First-principles data

1. monoclinic ZrO2 in P21/c, Hg on Zr's site, net spin 1 μB at charge -3 and 0 μB at charge -4: hybrid DFT (HSE06) (remark: one charge is never the lowest (negative U); it has rearranged away from the named sites) transition level above valence band (-3/-4) 3.77 eV, transition level below conduction band (-3/-4) 1.52 eV
2. Se-substitutional Al in freestanding ML 2H-WSe2: rev-vdW-DF2 (remark: such values missed their lab check) transition level above valence band (+1/0) 0.17 eV, transition level below conduction band (+1/0) 1.43 eV, transition level relative to the vacuum level (+1/0) -5.15 eV, transition level above valence band (0/-1) 0.76 eV, transition level below conduction band (0/-1) 0.83 eV, transition level relative to the vacuum level (0/-1) -4.55 eV
3. 3C-SiC in F-43m, In on C's site: hybrid DFT (HSE06) (remark: not checked against measurements) transition level above valence band (0/-1) 2.02 eV, transition level below conduction band (0/-1) 0.21 eV
4. La on Mo's site in free-standing monolayer 2H-MoS2: r2SCAN+rVV10 + SOC (remark: such values missed their lab check) transition level above valence band (-1/-2) 1.78 eV, transition level below conduction band (-1/-2) -0.05 eV, transition level relative to the vacuum level (-1/-2) -4.35 eV
5. monoclinic HfO2, substitutional Te on the O site (Te_O), O site with 3 Hf ligands, mean bond length 2.08 Å, net spin moment 1 μB when the charge is +3 and 0 μB when it is +2, metastable geometry at charge +3: DD-r2SCAN (remark: it has rearranged away from the named sites; one charge is never the lowest (negative U)) transition level above valence band (+3/+2) 2.29 eV, transition level below conduction band (+3/+2) 4.29 eV
6. WS2 (2H, freestanding monolayer, 4% biaxial tension) with N in place of one S atom: r2SCAN+rVV10 (remark: such values missed their lab check) transition level above valence band (+1/0) -0.16 eV, transition level below conduction band (+1/0) 1.18 eV, transition level relative to the vacuum level (+1/0) -5.85 eV, transition level above valence band (0/-1) 0.68 eV, transition level below conduction band (0/-1) 0.34 eV, transition level relative to the vacuum level (0/-1) -5.01 eV
7. β-Si3N4, substitutional Li on the Si site (Li_Si): r2SCAN with HSE06 band edges (remark: the host's gap may be too narrow) transition level above valence band (0/-1) 1.00 eV, transition level below conduction band (0/-1) 4.77 eV, transition level above valence band (-1/-2) 1.71 eV, transition level below conduction band (-1/-2) 4.06 eV
8. beta-Ga2O3, substitutional C on the O site (C_O), Wyckoff position 4i, 3-fold coordinated by Ga, average bond length 1.87 Å: G₀W₀@r2SCAN + r2SCAN relaxation energies (remark: an unsure finite-size correction; a charge may not be stable; the host's gap may be too narrow; not converged with the cell's size; not checked against measurements) transition level above valence band (+4/+3) 2.26 eV
9. nitrogen substituting for oxygen in amorphous InGaZnO4 with a low density of 5.24 g/cm³, averaged across sites: DFT (r2SCAN) (remark: a learned potential made the glass; not checked against measurements, and a related check on crystals missed) transition level above valence band (+1/-1) 0.53 eV
10. Te-substitutional Ag in freestanding ML 2H-MoTe2: rev-vdW-DF2 (remark: such values missed their lab check) transition level above valence band (+1/0) 0.31 eV, transition level below conduction band (+1/0) 0.80 eV, transition level relative to the vacuum level (+1/0) -4.77 eV, transition level above valence band (0/-1) 0.97 eV, transition level below conduction band (0/-1) 0.14 eV, transition level relative to the vacuum level (0/-1) -4.11 eV